Ti2Au3 in P4/nmm | hybrid DFT (HSE06) | density of states within about 0.2 eV of the Fermi level 0.321 states/eV per atom | spin polarisation near the Fermi level 14.92 % | largest spin moment on one atom 0.693 μB
Lu2Mn3NiGa4 intermetallic in C222, orthorhombic | MACE-MPA-0 (machine-learned potential) (remark: not the ground state; without LO-TO splitting) | highest zone-center phonon frequency 241 cm⁻¹